First-principles data

At the vdW-DF-cx level, orthorhombic ZnGeO2 [Cmc2_1] shows an effective mass of electrons of 0.34 m_0.

According to PBE+D3(BJ), orthorhombic SbSI [Pnma] (+0.75% uniaxial strain along [001]) has an effective mass of electrons of 0.33 m_0.

At the PBEsol level, SiSn [R3m] shows an effective mass of electrons of 0.12 m_0.

At the SCAN level, rhombohedral LaScB2S6 [R-3] shows an effective mass of electrons of 1.07 m_0.

At the rSCAN level, Mg5Zn2O7 [Immm] shows an effective mass of electrons of 0.35 m_0.

At the mBJ level, cubic CaSnO3 [Pm-3m] (on the lattice of CaTiO3) shows an effective mass of electrons of 0.33 m_0.

At the r2SCAN level, Sr2ZrTiO6 [Pmm2] (at 4 GPa) shows an effective mass of electrons of 1.39 m_0.

According to SCAN, Ga4Te2SeS [Pm] has an effective mass of electrons of 0.29 m_0.

According to SCAN, monoclinic Cu4In3AlO8 [P2/m] (at 4 GPa) has an effective mass of electrons of 0.52 m_0.

At the LDA level, monoclinic In2Al2SbAs3 [Pm] shows an effective mass of electrons of 0.04 m_0.

At the r2SCAN level, Sn2GeSiO8 [Pmmm] (+2% biaxial strain in the (100) plane) shows an effective mass of electrons of 0.24 m_0.

At the WC level, CdP2O6 [C2/m] shows an effective mass of electrons of 0.35 m_0.